Crystal  Case  Theory  Remark  Result
a free-standing (011) film of 8 cation layers cut from polar orthorhombic (Pca21) ZrO2  polar axis c, with 3 HF taken up on each face per 38 Å² cell  r2SCAN on r2SCAN+rVV10 geometries  not checked against measurements; includes the effect of the field from its faces' net charge; rough, as the bare film leaves this phase  [E(slab + n HF) − E(bare slab) − n E(HF)]/n -1.653 eV
freestanding (111)-oriented HfO2 thin film 8 cation layers thick, cut from the ferroelectric orthorhombic Pca2_1 phase  polar axis c, with 4 H2O taken up on each face per 45 Å² cell  LDA on r2SCAN+rVV10 geometries  the same calculation in r2SCAN+rVV10 missed its lab check; includes the effect of the field from its faces' net charge  [E(slab + n H2O) − E(bare slab) − n E(H2O)]/n -1.577 eV